DFT results

At the r2SCAN level, orthorhombic ScPd2Si (space group Pnma) shows an unscreened free-electron (Drude) plasma energy of 2.62 eV, a minimum unscreened plasma energy over polarizations of 2.19 eV, a lowest-energy plasmon of 16.48 eV, an αs (opaque sample) of 46 %, a visible light transmittance of a 10 nm film of 27 % and a bandwidth of hyperbolic dispersion of 0.00 eV. According to r2SCAN, Hf3Mo2Au (space group P4/mmm) has an unscreened free-electron (Drude) plasma energy of 4.74 eV, a minimum unscreened plasma energy over polarizations of 3.57 eV, a lowest-energy plasmon of 13.35 eV, a −ε′/ε″ (633 nm) of 0.22, an αs (opaque sample) of 39 % and a visible light transmittance of a 10 nm film of 33 %. According to r2SCAN, tetragonal Ca2YAg (space group P4mm) has an unscreened free-electron (Drude) plasma energy of 2.90 eV, a minimum unscreened plasma energy over polarizations of 2.73 eV, a lowest-energy plasmon of 10.12 eV, a −ε′/ε″ (633 nm) of 1.2, an αs (opaque sample) of 37 % and a visible light transmittance of a 10 nm film of 51 %. At the r2SCAN level, monoclinic Ca2Pd2Zn3 (space group C2/m) shows an unscreened free-electron (Drude) plasma energy of 4.99 eV, a minimum unscreened plasma energy over polarizations of 4.15 eV, a lowest-energy plasmon of 7.40 eV, a −ε′/ε″ (633 nm) of 1.5, an αs (opaque sample) of 30 % and a visible light transmittance of a 10 nm film of 47 %. At the r2SCAN+rVV10 level, La4BCl4 (space group C2/m) shows an unscreened free-electron (Drude) plasma energy of 2.27 eV, a minimum unscreened plasma energy over polarizations of 1.44 eV, a lowest-energy plasmon of 11.24 eV, an αs (opaque sample) of 61 %, a visible light transmittance of a 10 nm film of 59 % and a bandwidth of hyperbolic dispersion of 0.09 eV. According to r2SCAN, rhombohedral Cu3Al2 (space group R-3m) has an unscreened free-electron (Drude) plasma energy of 7.48 eV, a minimum unscreened plasma energy over polarizations of 7.01 eV, a lowest-energy plasmon of 15.69 eV, a −ε′/ε″ (633 nm) of 0.05, an αs (opaque sample) of 33 % and a visible light transmittance of a 10 nm film of 15 %. According to r2SCAN, tetragonal Zn3Ga (space group I4/mmm) has an unscreened free-electron (Drude) plasma energy of 11.59 eV, a minimum unscreened plasma energy over polarizations of 11.49 eV, a lowest-energy plasmon of 12.98 eV, a −ε′/ε″ (633 nm) of 2.5, an αs (opaque sample) of 10 % and a visible light transmittance of a 10 nm film of 15 %. At the r2SCAN level, SrRh6SiSb3 (space group P-6m2) shows an unscreened free-electron (Drude) plasma energy of 3.10 eV, a minimum unscreened plasma energy over polarizations of 3.02 eV, a lowest-energy plasmon of 17.83 eV, an αs (opaque sample) of 46 %, a visible light transmittance of a 10 nm film of 22 % and a bandwidth of hyperbolic dispersion of 0.00 eV. At the r2SCAN level, PdAgAuSn2 (space group P4/nmm) shows an unscreened free-electron (Drude) plasma energy of 5.52 eV, a lowest-energy plasmon of 10.53 eV, a −ε′/ε″ (633 nm) of 0.85, an αs (opaque sample) of 25 %, a visible light transmittance of a 10 nm film of 19 % and a bandwidth of hyperbolic dispersion of 0.00 eV. According to r2SCAN, tetragonal NbMo4Cr (space group P4/mmm) has an unscreened free-electron (Drude) plasma energy of 6.02 eV, a minimum unscreened plasma energy over polarizations of 5.53 eV, a lowest-energy plasmon of 11.07 eV, a −ε′/ε″ (633 nm) of 0.08, an αs (opaque sample) of 34 % and a visible light transmittance of a 10 nm film of 14 %. According to r2SCAN, rhombohedral Ca3Pt7Cu2 (space group R-3m) has an unscreened free-electron (Drude) plasma energy of 3.43 eV, a minimum unscreened plasma energy over polarizations of 2.60 eV, a −ε′/ε″ (633 nm) of 0.36, an αs (opaque sample) of 38 %, a visible light transmittance of a 10 nm film of 23 % and a bandwidth of hyperbolic dispersion of 0.00 eV. According to r2SCAN, trigonal Sc4Pt2Zn3 (space group P-3m1) has an unscreened free-electron (Drude) plasma energy of 2.89 eV, a minimum unscreened plasma energy over polarizations of 2.49 eV, a lowest-energy plasmon of 13.05 eV, a −ε′/ε″ (633 nm) of 0.61, an αs (opaque sample) of 41 % and a visible light transmittance of a 10 nm film of 37 %.